## Al3Sc (111) on corundum-structured Al2O3 (11−20)
r2SCAN+rVV10 with HSE06 band edges results
electron barrier: 2.87 eV

## monolayer WSSe (S side down) on Ag(111)
r2SCAN+rVV10 with HSE06 band edges results
remark: this method failed a lab check: a barrier's change between two contacts, against spectra
electron barrier: 0.336 eV
hole barrier: 1.59 eV

## Cr/GaP (110)
r2SCAN with HSE06 band edges results
remark: this method failed a lab check: a barrier's change between two contacts on one III–V crystal; this method failed a lab check: a barrier's change between two nitrides or other such compounds on Si or Ge
electron barrier: 0.850 eV
hole barrier: 1.38 eV
measured: Cr on GaP: Schottky barrier for electrons = 1.06 eV (300 K)

## film of cubic LaMg (100) on cubic RbCaF3 (100)
r2SCAN+rVV10 with HSE06 band edges results
remark: this method failed a lab check: a barrier's change between two metals on one substrate
electron barrier: 0.654 eV
hole barrier: 8.06 eV

## film of cubic ScSe (100) on SiO2 (001) (I-42d)
r2SCAN+rVV10 with HSE06 band edges results
remark: this method failed a lab check: a barrier's change between two metals on one substrate
electron barrier: 2.78 eV
hole barrier: 5.05 eV

## CuZn (110) on anatase-structured TiO2 (101)
r2SCAN+rVV10 with HSE06 band edges results
electron barrier: 0.149 eV

## Fd-3m ZrW2(100) on Pbcn Rh2O3(100)
r2SCAN+rVV10 with HSE06 band edges results
remark: this method failed a lab check: a barrier's change between two metals on one substrate
electron barrier: 0.932 eV
hole barrier: 1.63 eV

## film of hexagonal Zr (0001) on orthorhombic Bi2TeO5 (100)
r2SCAN+rVV10 with HSE06 band edges results
remark: this method failed a lab check: a barrier's change between two metals on one substrate
electron barrier: 0.983 eV
hole barrier: 2.10 eV

## Ta/ZnTe (110)
r2SCAN with HSE06 band edges results
remark: this method failed a lab check: a barrier's change between two contacts on one III–V crystal; this method failed a lab check: a barrier's change between two nitrides or other such compounds on Si or Ge
electron barrier: 0.992 eV
hole barrier: 0.967 eV

## film of cubic PtSn2 (110) on monoclinic Cu2SiS3 (010)
r2SCAN+rVV10 with HSE06 band edges results
remark: this method failed a lab check: a barrier's change between two metals on one substrate
electron barrier: 1.70 eV
hole barrier: 0.805 eV

## PtSi/AlGaSb2 (001)
r2SCAN with HSE06 band edges results
remark: this method failed a lab check: a barrier's change between two contacts on one III–V crystal; this method failed a lab check: a barrier's change between two nitrides or other such compounds on Si or Ge
electron barrier: 0.494 eV
hole barrier: 0.354 eV

## Rh2Ge/SiGe (110)
r2SCAN with HSE06 band edges results
electron barrier: 0.734 eV
hole barrier: 0.300 eV

## ErSi on Ge(001)
r2SCAN with HSE06 band edges results
remark: this method failed a lab check: a barrier's change between two contacts on one III–V crystal; this method failed a lab check: a barrier's change between two nitrides or other such compounds on Si or Ge; 4f levels left out
electron barrier: 0.401 eV
hole barrier: 0.251 eV

## film of cubic TiW (110) [bcc (110)] on tetragonal CdZnTe2 (100) [zincblende (110)]
r2SCAN+rVV10 with HSE06 band edges results
remark: this method failed a lab check: a barrier's change between two metals on one substrate
electron barrier: 0.0473 eV
hole barrier: 1.48 eV

## Co(0001) on Ta2O5(100) (B-type pentoxide structure)
r2SCAN+rVV10 with HSE06 band edges results
electron barrier: 1.00 eV

## I4/mmm TiAl3(001) on I4/mcm AgAuF4(100)
r2SCAN+rVV10 with HSE06 band edges results
remark: this method failed a lab check: a barrier's change between two metals on one substrate
electron barrier: 0.477 eV
hole barrier: 1.82 eV

## Pm-3m ScAl3(100) on P63/mmc GaS(0001)
r2SCAN+rVV10 with HSE06 band edges results
remark: this method failed a lab check: a barrier's change between two metals on one substrate
electron barrier: 0.320 eV
hole barrier: 1.96 eV

## Pm-3m YMg(110) on Fm-3m CaF2(110)
r2SCAN+rVV10 with HSE06 band edges results
remark: this method failed a lab check: a barrier's change between two metals on one substrate
electron barrier: 1.54 eV
hole barrier: 7.95 eV

## film of fcc Al (100) on cubic MgSe (100)
r2SCAN+rVV10 with HSE06 band edges results
remark: this method failed a lab check: a barrier's change between two metals on one substrate
electron barrier: 0.924 eV
hole barrier: 1.61 eV

## film of bcc Nb (100) on cubic Y3Al5O12 (100), lattice match 3
r2SCAN+rVV10 with HSE06 band edges results
remark: this method failed a lab check: a barrier's change between two metals on one substrate
electron barrier: 1.18 eV
hole barrier: 5.06 eV

## film of 1T-PdTe2 (0001) on PbFCl-type LaSF (001)
r2SCAN+rVV10 with HSE06 band edges results
remark: this method failed a lab check: a barrier's change between two metals on one substrate
electron barrier: 0.244 eV
hole barrier: 2.11 eV

## film of hexagonal Nb2AlC (0001) on α-GaGeTe (0001)
r2SCAN+rVV10 with HSE06 band edges results
remark: this method failed a lab check: a barrier's change between two metals on one substrate
electron barrier: 0.446 eV
hole barrier: 0.358 eV

## film of bcc Mo (100) on monoclinic ScTaO4 (010)
r2SCAN+rVV10 with HSE06 band edges results
remark: this method failed a lab check: a barrier's change between two metals on one substrate
electron barrier: 1.10 eV
hole barrier: 4.70 eV

## film of tetragonal CoSn2 (110) on cubic K2Pt (111)
r2SCAN+rVV10 with HSE06 band edges results
remark: this method failed a lab check: a barrier's change between two metals on one substrate
electron barrier: 0.585 eV
hole barrier: 1.24 eV